First-principles data

Formula & Symmetry & Case & Method & Remark & Result \\
\hline
amorphous oxide of In and Zn in the atomic ratio 5:1 & - & In atom (bonded to 6 O; 2.56 Å from the defect) at interstitial H (charge -1; as a hydroxyl; nearest metals In at 2.4 Å, In at 2.6 Å, In at 2.6 Å, In at 2.9 Å and In at 3.0 Å) & DFT (r2SCAN) & such values missed their lab check, which had only other elements; a learned potential made the glass; it may ionize in a larger cell; metals trap two of the electrons, and in HSE06 such forms are almost never as stable as charge +1; includes a lasting rearrangement of the glass; the sign means little, as η is near 1 & quadrupole coupling C_Q of ¹¹⁵In 172 MHz; field-gradient asymmetry η 0.95 \\
amorphous silicon oxycarbide with 9% C and no H (modelled as Si42C10O64) & - & one HCl molecule & transition-state theory on rev-vdW-DF2 on r2SCAN+rVV10 geometries & not checked against measurements; the glass is a bond-switching model; for the intact gas, which may also react with the glass; uncertain by an order of magnitude or more; a real film may be far more permeable; in some cells the top is approximate, as no saddle converged & log10 of the permeability in mol/(m s Pa) (dilute gas, 200 °C, median over 5 cells) -24.0; log10 of the permeability in mol/(m s Pa) (dilute gas, 400 °C, median over 5 cells) -21.5; log10 of the permeability in mol/(m s Pa) (dilute gas, 900 °C, median over 5 cells) -18.9 \\
the gas-phase dissociative ionization e⁻ + iPrNH2 → NHiPr⁺ (rearranged) + H + 2 e⁻ & - & parent molecule: isopropylamine & r2SCAN-D4//ωB97X-D3(BJ) & - & thermochemical threshold energy at 0 K 8.93 eV \\
Si:B (Fd-3m, 3.12 at.% substitutional, N_B = 1.5×10²¹ cm⁻³) & - & periodic charge-neutral doping, pristine r2SCAN lattice constants, SOC not included & DFT (r2SCAN) & not checked against measurements & Fermi level below the valence band edge (undoped host with as many holes in jellium) 0.394 eV \\
amorphous InGaZnO4 (cooled at 270 K/ps) & - & - & DFT (r2SCAN) & a learned potential made the glass & mean In-O bond length 2.177 Å; mean Ga-O bond length 1.888 Å; mean Zn-O bond length 2.009 Å; mean coordination number of In 5.46; mean coordination number of Ga 4.31; mean coordination number of Zn 4.17 \\
gas-phase ion-pair formation e⁻ + Htfac → CH3C(O)CHCCF3⁺ (as loosely held pieces) + OH⁻ + e⁻ & - & parent molecule: trifluoroacetylacetone (enol) & B2GP-PLYP-D3(BJ)//ωB97X-D3(BJ) & not checked against measurements & thermochemical threshold energy at 0 K 10.80 eV \\
La substituting for Hf at the 180° domain wall on (010) in ferroelectric orthorhombic (Pca2_1) HfO2 & - & with the tetragonal pattern kept and the polar layers in register, at -1% biaxial strain across the polar axis, charge -1, defect at (0, 0, 0) of the non-polar parent's cell, one defect per 53 Å² of wall & PBEsol on r2SCAN+rVV10 geometries & not checked against measurements; uncorrected for its images' field, which can attract the wall & size of its energy difference between the two domains 0.000 eV \\
fluorinated (-111) surface of monoclinic HfO2 with 18.3 F atoms per nm² & - & reaction Hf(CH3CN)2* + 4 F* → Hf vacancy + HfF4(CH3CN)2(g) at a top Hf atom (originally bonded to already come out onto the surface, 6.3 Å from its site, and has 6 F), after surface restructuring, in a cell of 1.31 nm² & HSE06-D3(BJ)//r2SCAN+rVV10 & not checked against measurements; the surface has many rebuilt forms, and lower ones may exist; the surface is metastable, as it has a lower form & desorption energy of the etch product 4.19 eV \\
clean Ru(0001) & - & reaction Ru(EtCp)2 → C14H17Ru* + H* (by C-H scission; Ru(EtCp)2 = bis(ethylcyclopentadienyl)ruthenium) at a full inhibitor layer of pentanenitrile (bound by BuCN → C5H8N* + ½ H2; 2.5 per nm²), 1.57 nm² supercell & rev-vdW-DF2//r2SCAN+rVV10 & not checked against measurements & reaction energy (from the separated reactants to the adsorbed products) -0.04 eV \\
Langmuir–Hinshelwood step H2* + Cl* → HCl* + H* on the (110) surface of Mo precovered with 8.9 Cl per nm² & - & surface cell area 1.12 nm² & rev-vdW-DF2 & this method missed its lab check on clean surfaces' barriers; the barrier may be too high, as the path starts above the reactants' lowest state; the layer rearranges into a higher form than its reference, and a lower one may exist & activation barrier from the separately adsorbed reactants 0.96 eV \\
otherwise clean Si(001)-2×1 & - & reaction H* + Br* → HBr(g) (recombinative desorption) at neighbouring atoms of two dimers in one row (Si-H and Ge-Br), 2.36 nm² cell & HSE06-D3(BJ)//r2SCAN+rVV10 & not checked against measurements; a state with two lone dangling bonds may have a lower, spin-polarized form & reaction energy (to the separated products) 2.28 eV \\
trimethyl(pyrrolidino)silane adsorbed on β-Si3N4(0001) with 6.0 F and 6.0 NH per nm² & - & coverage 0.67 per nm², intact & r2SCAN+rVV10 & - & net Bader charge on the adsorbate 0.04 e; vacuum level shift on adsorption -0.06 eV \\
near-interface N vacancy in Si4O5N2/Si(001) & - & z = 2.1 Å into a-Si4O5N2 (z = 0 at interface 1), bonding neighbors: 3 Si & TASK & one site in one model; the defect moves or rebonds away from this site; includes a wider rearrangement of the stack; not converged with the cell's size; the same calculation in HSE06 missed its lab check & transition level above valence band of Si (0/-1) 0.71 eV \\
Au substitutional at the W site of freestanding single-layer 2H-WS2 & - & - & r2SCAN+rVV10 & - & most stable charge with Fermi level in mid gap 0.00 e \\
polar orthorhombic (Pca21) HfO2 with Si on 3.12% of the cation sites and uncompensated vacancies on 3.12% of the O sites & - & stress-free, one quasi-random Hf31SiO62 cell, single domain, axis 1 the long one and 3 along the polarization as counted from fluorite & hybrid DFT (HSE06) & not checked against measurements & piezoelectric constant e33 -1.44 C/m²; piezoelectric constant e31 -1.62 C/m²; piezoelectric constant e32 -1.10 C/m²; piezoelectric constant e15 -0.27 C/m²; piezoelectric constant e24 0.81 C/m² \\
clean Cu(111) & - & one impact of a neutral 15 eV Ar atom, incident along the normal, aimed at a point 0.1 Å from the middle of the widest gap between the top atoms, on a line that passes 1.36 Å from Cu at the top and 1.47 Å from Cu at the top, slab at 0 K, at the moment of the greatest force on the projectile & r2SCAN molecular dynamics & one trajectory, not a mean & force on the projectile 18.1 eV/Å; distance from the projectile to the nearest Cu atom 1.74 Å; depth of the projectile (below the host's highest atom, negative above it) -0.92 Å; kinetic energy of the projectile 4.07 eV \\
gas-phase ion-pair formation e⁻ + HfMeF2 → HfF2⁺ + CH3⁻ + e⁻ & - & - & r2SCAN-D4//ωB97X-D3(BJ) & not checked against measurements & thermochemical threshold energy at 0 K 10.72 eV \\
I atom transfer from adsorbed SiI2OCH3 to the Si-terminated NbSi2(10-12) surface, leaving SiIOCH3* & - & - & RPBE//rev-vdW-DF2 & - & activation barrier from the adsorbed reactant 0.18 eV \\
gas-phase reaction Ba(acac)2 + H2O → Ba(OH)(acac) + Hacac & - & acac: acetylacetonato & ωB97M(2)//PBE0-D3(BJ) & not checked against measurements & reaction enthalpy at 298 K 105.8 kJ/mol \\
reaction CF3CH2CH3(g) → CF3(g) + C2H5(g) & - & parent molecule: 1,1,1-trifluoropropane & ωB97M-V//ωB97X-D3(BJ) & not checked against measurements & bond dissociation energy at 0 K 4.37 eV \\
aqueous-phase complexation reaction Ti(OH)4(H2O)2 + C2F3O2⁻ + H⁺ ⇌ TiO(C2F3O2)(OH)(H2O)3 + H2O & - & ligand, in any protonation state: trifluoroacetate & ωB97M-V/SMD//B3LYP-D4 with 12 explicit outer waters plus a DLPNO-CCSD(T) correction found without them & not checked against measurements, and ωB97M-V/SMD's mean absolute error on binding constants is 1.8 log units & log10 of the equilibrium constant at 25 °C 15.3 \\
short-circuited NbN(111)/wz-GaN(0001)/NbN(111) heterostructure with each electrode terminated by its Nb plane & - & 8-cation-layer monodomain film, rock-salt NbN electrodes strained to match it & RPBE on r2SCAN+rVV10 geometries & the same calculation in HSE06 missed its lab check; an interface reacted; a band edge is near the Fermi level in r2SCAN+rVV10, so carriers may spill into the film; in GaN, electron barriers came out too high and hole barriers too low & electron barrier (interface that the polarization points away from) 0.51 eV; electron barrier (interface that the polarization points toward) 0.01 eV; hole barrier (interface that the polarization points away from) 1.53 eV; hole barrier (interface that the polarization points toward) 2.02 eV \\
polar orthorhombic (Pca21) HfO2 with La on 12.5% of the cation sites and Ta on 12.5% of the cation sites & - & zero stress, one Hf24La4Ta4O64 SQS supercell, coherent switching, oxygen moving across the cation planes, Pbcm pathway & DFT-PBEsol & the same calculation in r2SCAN+rVV10 missed its lab check; the polar phase is strongly distorted; real films switch at far lower fields & intrinsic coercive field from the path's steepest slope (forward) 13.2 MV/cm; intrinsic coercive field from the path's steepest slope (backward) 16.6 MV/cm \\
wurtzite Al0.75Sc0.25N with 2.08% La on the cation sublattice & - & fully relaxed, single Al35Sc12LaN48 SQS & DFT-PBEsol & - & longitudinal sound speed along c at open circuit 8.84 km/s \\
delta-Pd2Al3 & - & (10-10)-oriented single crystal, current in the (10-10) plane at 90° to [-12-10], completely diffuse boundary scattering at the surfaces & r2SCAN + a Boltzmann size-effect model & not checked against measurements; its bulk resistivity comes from a calculation that missed its lab check & square-wire resistivity at 295 K (5 nm wide) 30.4 μΩ cm; square-wire resistivity at 295 K (10 nm wide) 20.6 μΩ cm; square-wire resistivity at 295 K (20 nm wide) 14.7 μΩ cm \\
pristine Ru(0001) against a methylated amorphous SiO2 model of SiOCH bearing 2.8 Si-CH3 and 1.4 OH groups per nm² & - & initial uptake of RuO4 after the inhibitor trimethylamine (100 Pa; a layer with a one-molecule gap in each cell wherever it stays), 10 Pa precursor partial pressure & transition-state theory on r2SCAN+rVV10 (no better than guessing on published processes) & this method missed its lab check on sticking probabilities; first steps on ideal surfaces, not a film's selectivity; one patch of a glass that a learned potential made; the slab may have a lower form; this approach missed its lab check on selectivity; uptake on Ru(0001) may be too high; uptake on SiOCH may be too low & log10 of the uptake rate on Ru(0001) over that on SiOCH (150 °C) 13.2; log10 of the uptake rate on Ru(0001) over that on SiOCH (250 °C) 11.5; log10 of the uptake rate on Ru(0001) over that on SiOCH (350 °C) 10.2 \\
4H-SiC & - & (V_Si + V_C) complex, hk pair with h on the C sublattice and k on the Si sublattice, net magnetic moment 0 μB when the charge is -2 and 1 μB when it is -3 & r2SCAN + one-dimensional multiphonon theory with HSE06 coupling & one charge would lose its carrier to a band; such values missed their lab check badly, and real capture can be far faster & direct multiphonon capture cross-section at 300 K (electron capture at charge -2) 1.4e-20 cm² \\
a-SiO2 with an OH site density of 4.1 sites/nm² & - & reaction [C2H3O2]* + Mo(cht)(CO)3 → [C2H3O2]Mo(cht)(CO)2* + CO (Mo(cht)(CO)3 = tricarbonyl(cycloheptatriene)molybdenum) at a full inhibitor layer of acetic acid (bound by AcOH + OH* → C2H3O2* + H2O; 3.4 per nm²), 1.45 nm² supercell & rev-vdW-DF2//r2SCAN+rVV10 & not checked against measurements; an unconfirmed saddle; one patch of a glass that a learned potential made; the slab has a lower form & transition-state energy (relative to the separated reactants) 0.91 eV; activation barrier (from the adsorbed state) 1.54 eV \\
gas-phase dissociation Ru(NMe2) → Ru + NMe2 & - & - & ωB97M-V//ωB97X-D3(BJ) & not checked against measurements; an atom's spin-orbit lowering may be too small & bond dissociation energy at 0 K 2.33 eV \\
gas-phase dissociative electron attachment e⁻ + InCpCl2 → InCl2⁻ + Cp & - & - & ωB97M-V//ωB97X-D3(BJ) & not checked against measurements & thermochemical threshold energy at 0 K -1.12 eV \\
amorphous indium gallium oxide (In:Ga = 2:1 in atomic ratio) with interstitial chlorine & - & at a site where it rests at charge -1 as a chloride ion, with Cl bonded to In at 2.47 Å, Ga at 2.70 Å, In at 2.83 Å, Fermi level at the conduction band minimum, against ½Cl2 & hybrid DFT (HSE06) & a learned potential made the glass; not checked against measurements; one site in one model; includes a lasting rearrangement of the glass & formation energy (charge -1) -0.24 eV \\
zinc blende GaAs & #216 & O_i center, defect charge 0, C1 point symmetry & RPBE at r2SCAN's lattice & - & bond length O-As (at the defect, 64-site cell, one k-point) 1.793 Å \\